DFT results

DFT (r2SCAN) run on scandium neptunium oxide ScNpO4 [Cmmm] finished: net spin moment = 0.00 Bohr magnetons per atom
r2SCAN+U run on TlCeCoF6 [P-31c] finished: net spin moment = 0.44 Bohr magnetons per atom
DFT (r2SCAN) run on lithium calcium neptunium sulfide Li3Ca2NpS6 [C2/m] finished: net spin moment = 0.00 Bohr magnetons per atom
r2SCAN+U run on cesium actinium neptunium oxide Cs2AcNp3O12 [C2/m] finished: net spin moment = 0.00 Bohr magnetons per atom
DFT (r2SCAN) run on gadolinium cobalt germanide GdCoGe [Pnma] finished: net spin moment = 0.00 Bohr magnetons per atom
DFT (r2SCAN) run on NbNi2Pt6 intermetallic [C2/m] finished: net spin moment = 0.00 Bohr magnetons per atom
DFT (r2SCAN) run on V4Mo3Fe intermetallic [P4/mmm] finished: net spin moment = 0.00 Bohr magnetons per atom
DFT (r2SCAN) run on sodium lithium chromium sulfide Na3LiCr2S6 [C2/m] finished: net spin moment = 0.33 Bohr magnetons per atom
r2SCAN+U run on Ba2CoSi2O7 [C2/c] finished: net spin moment = 0.00 Bohr magnetons per atom
DFT (r2SCAN) run on chromium nitride Cr32N3 [P2/m] finished: net spin moment = 0.05 Bohr magnetons per atom
r2SCAN+U run on GeVF5 [C2/c] finished: net spin moment = 0.29 Bohr magnetons per atom
r2SCAN+U run on cesium actinium cobalt oxide CsAcCoO4 [P2_1/m] finished: net spin moment = 0.00 Bohr magnetons per atom
DFT (r2SCAN) run on indium chromium selenide InCr5Se8 [C2/m] finished: net spin moment = 1.07 Bohr magnetons per atom
r2SCAN+rVV10 run on iron tantalum telluride FeTaTe4 [Pmn2_1] finished: net spin moment = 0.00 Bohr magnetons per atom
r2SCAN+rVV10 run on Tl2TcI4Br2 [C2/m] finished: net spin moment = 0.00 Bohr magnetons per atom
DFT (r2SCAN) run on V12Sn3Bi [Pmmm] finished: net spin moment = 0.00 Bohr magnetons per atom